Simulation summary

Within r2SCAN+rVV10, tetragonal CsAcBe₄N₄ (space group P4/nbm, #125) is found to have a density of 5.29 g/cm³, a decomposition energy (negative if stable) of -27 meV/atom and a cohesive energy of 5.09 eV/atom.

Within DFT-PBEsol, ballistically displaced Hg in AlSb subjected to −2.5% strain is found to have a relaxation volume of the pair of -21.5 Å^3.

The (10-11) surface of ThGe2 (space group P6/mmm) was studied in r2SCAN+rVV10, where its electron work function equals 3.80 eV.

Within DFT (r2SCAN), tetragonal RbAcMo₂O₈ (space group I4̄m2, #119) is found to have a magnetization M of 0.00 Bohr magnetons per atom.

Within r2SCAN+U, hexagonal CoO is found to have a ΔH_f of -1.23 eV/atom. Experiment gives CoO (cubic, Fm-3m) a formation enthalpy of -239.3 kJ/mol, or -1.24 eV/atom (298 K).

tetragonal LaRhP (space group I4₁md, #109) was studied in DFT (r2SCAN), where its magnetization M equals 0.00 Bohr magnetons per atom.

Within VASP (PBE, rigid bands), H|Si4|Cl at +1.5% strain with 16×10¹² electrons per cm² is found to have a Stark shift of the band gap of -78 meV and a capacitance-equivalent thickness (CET) of 1.78 nm.

orthorhombic CsInBr₂ (space group Cmcm, #63) was studied in r2SCAN+rVV10, where its magnetization M equals 0.00 Bohr magnetons per atom.